Calculated properties

Sn4S6SeTe (P3m1), neutral vacant S site (site 5 of 6), calculated in a cell of 36 atoms / r2SCAN+D3(BJ) / mean outward NN displacement Δr around the defect: 0.091 Å / largest displacement magnitude among host-lattice atoms: 0.624 Å
NaCl-type USb, neutral U-on-Sb antisite, calculated in a cell of 32 atoms / GGA-PBEsol / mean outward NN displacement Δr around the defect: -0.491 Å / largest displacement magnitude among host-lattice atoms: 0.491 Å
Zr3Pd2Zn (P4mm), neutral Zn vacancy, 24-atom cell / r²SCAN / mean outward NN displacement Δr around the defect: -0.040 Å / largest displacement magnitude among host-lattice atoms: 0.265 Å
ordered Mg0.375Zn0.625S (P3m1), neutral vacant Zn site (site 3 of 5), calculated in a cell of 48 atoms / r²SCAN / mean outward NN displacement Δr around the defect: 0.029 Å / largest displacement magnitude among host-lattice atoms: 0.087 Å
ZnTe (P-3m1), neutral Zn-on-Te antisite, calculated in a cell of 36 atoms / r2SCAN+D3(BJ) / mean outward NN displacement Δr around the defect: 0.298 Å / largest displacement magnitude among host-lattice atoms: 1.552 Å
BaVO2H (P4/mmm), neutral vacant Ba site, calculated in a cell of 30 atoms / r²SCAN / mean outward NN displacement Δr around the defect: 0.036 Å / largest displacement magnitude among host-lattice atoms: 0.077 Å
VFe4Au (F-43m), neutral vacant Fe site, calculated in a cell of 24 atoms / GGA-PBEsol (remark: doubtful) / mean outward NN displacement Δr around the defect: -0.085 Å / largest displacement magnitude among host-lattice atoms: 0.096 Å
MgIn2VO6 (R3), neutral vanadium-on-Mg antisite, calculated in a cell of 40 atoms / r²SCAN / mean outward NN displacement Δr around the defect: -0.080 Å / largest displacement magnitude among host-lattice atoms: 0.095 Å
WTiSn2S8 (C2/m), neutral S-on-Sn antisite, calculated in a cell of 24 atoms / r²SCAN (remark: doubtful: the cell's symmetry or starting geometry may have kept it from a lower structure) / mean outward NN displacement Δr around the defect: -0.156 Å / largest displacement magnitude among host-lattice atoms: 0.204 Å
Ti2RhC (R-3m), neutral vacant C site, calculated in a cell of 28 atoms / r²SCAN / mean outward NN displacement Δr around the defect: 0.094 Å / largest displacement magnitude among host-lattice atoms: 0.096 Å
MgMnSe2O8 (I-4m2), neutral Mg-on-Se antisite (site 2 of 2), 36-atom cell / r²SCAN / mean outward NN displacement Δr around the defect: 0.206 Å / largest displacement magnitude among host-lattice atoms: 0.943 Å
MgMnPd14 (P4/mmm), neutral vacant Pd site (site 1 of 5), calculated in a cell of 32 atoms / r²SCAN / mean outward NN displacement Δr around the defect: -0.037 Å / largest displacement magnitude among host-lattice atoms: 0.045 Å
Sc2ZrAlC (P4/mmm), neutral vacant Zr site, calculated in a cell of 30 atoms / r²SCAN / mean outward NN displacement Δr around the defect: 0.105 Å
Y6Rh5Pd (Cmmm), neutral vacant Rh site (site 2 of 3), calculated in a cell of 36 atoms / r²SCAN / mean outward NN displacement Δr around the defect: -0.009 Å / largest displacement magnitude among host-lattice atoms: 0.035 Å
Y2Ir4GaGe3 (P-4m2), neutral Ir vacancy (site 3 of 3), 30-atom cell / r²SCAN / mean outward NN displacement Δr around the defect: -0.151 Å / largest displacement magnitude among host-lattice atoms: 0.252 Å
Sc3C2Sb (P63/mmc), neutral Sc-on-Sb antisite, calculated in a cell of 36 atoms / r²SCAN / mean outward NN displacement Δr around the defect: 0.035 Å / largest displacement magnitude among host-lattice atoms: 0.074 Å
V3Cr3Mn2 (Pmmm), neutral vacant vanadium site (site 2 of 3), calculated in a cell of 32 atoms / r²SCAN / mean outward NN displacement Δr around the defect: -0.030 Å / largest displacement magnitude among host-lattice atoms: 0.051 Å
Hf2ZrTiSi8 (C222), neutral vacant Hf site, calculated in a cell of 24 atoms / r²SCAN / mean outward NN displacement Δr around the defect: -0.071 Å / largest displacement magnitude among host-lattice atoms: 0.241 Å
CaAuAl (Pnma), neutral Al-on-Ca antisite, calculated in a cell of 24 atoms / r²SCAN / mean outward NN displacement Δr around the defect: -0.045 Å / largest displacement magnitude among host-lattice atoms: 0.127 Å
Ga4Al4PAs7 (R3), neutral As vacancy (site 1 of 3), 32-atom cell / r²SCAN / mean outward NN displacement Δr around the defect: 0.002 Å / largest displacement magnitude among host-lattice atoms: 1.055 Å
CdPo (F-43m), neutral Po-on-Cd antisite, calculated in a cell of 32 atoms / r²SCAN / mean outward NN displacement Δr around the defect: 0.261 Å / largest displacement magnitude among host-lattice atoms: 0.261 Å
In6NP4As (P3m1), neutral In-on-P antisite (site 4 of 4), calculated in a cell of 36 atoms / r²SCAN / mean outward NN displacement Δr around the defect: 0.174 Å / largest displacement magnitude among host-lattice atoms: 0.362 Å
Hf2Zr2Co2In5 (P2/m), neutral In-on-Hf antisite, calculated in a cell of 33 atoms / r²SCAN / mean outward NN displacement Δr around the defect: 0.094 Å / largest displacement magnitude among host-lattice atoms: 0.143 Å
Zr2ZnGa3 (R-3m), neutral Zr vacancy, 24-atom cell / r²SCAN / mean outward NN displacement Δr around the defect: 0.002 Å / largest displacement magnitude among host-lattice atoms: 0.168 Å